Task: estimate the optB88-vdW result for Hf2N [P42/mnm] (at 4 GPa).
Answer: N(E) within ~0.2 eV of EF 0.431 states/eV per atom

Q: What does WC give for intermetallic MoRe6Co [P-6m2, hexagonal] (+3% biaxial strain in the (11-20) plane, other dimensions held) (remark: doubtful: the average over energy may be far from the value at the Fermi level itself, and can even change the other way)?
A: The N(E) within ~0.2 eV of EF is 0.923 states/eV per atom.

Task: estimate the DFT (PBE) result for the tungsten arsenide WAs2 [C2/m, monoclinic] (+1.5% uniaxial strain along [100]).
Answer: N(E) within ~0.2 eV of EF 0.435 states/eV per atom, strain energy 3.019 meV per atom and uniaxial stress (tension positive) 3.582 GPa

Task: estimate the DFT (PBEsol) result for Ni2GaAl2 [P3m1].
Answer: N(E) within ~0.2 eV of EF 0.268 states/eV per atom

Task: estimate the DFT (PBE) result for the platinum cobalt telluride PtCoTe2 [R-3m, rhombohedral].
Answer: N(E) within ~0.2 eV of EF 0.753 states/eV per atom, avg. Fermi velocity vF 3.043 10⁵ m/s, direction-averaged ωp 3.411 eV, intraband plasma energy for polarisation parallel to the basal plane 3.835 eV, direction-averaged resistivity scaling figure of merit (ρ0λ) 15.46 10⁻¹⁶ Ω m² and ρ0λ within the basal plane 12.85 10⁻¹⁶ Ω m²

Task: estimate the DFT (PBE) result for ThCr2Si2-type BaPd2As2 (started as I4/mmm).
Answer: N(E) within ~0.2 eV of EF 0.437 states/eV per atom

Task: estimate the DFT (PBEsol) result for rock-salt SnP [Fm-3m, cubic].
Answer: N(E) within ~0.2 eV of EF 0.306 states/eV per atom and avg. Fermi velocity vF 14.39 10⁵ m/s

Task: estimate the AM05 result for the calcium zirconium tin carbide Ca3Zr3Sn2C2 [P-4m2, tetragonal].
Answer: N(E) within ~0.2 eV of EF 0.501 states/eV per atom